the reaction Ti(N(CH3)2)3(Cp)* → Ti(N(CH3)2)2(Cp)* + N(CH3)2* on Al-terminated γ-TiAl(110) by optB88-vdW//rev-vdW-DF2 (remark: the same calculation in rev-vdW-DF2 missed its lab check) → E$_{TS}$ − E$_{IS}$, with the adsorbed reactant as initial state 0.68 eV, apparent activation barrier, referenced to the gas-phase reactant -0.51 eV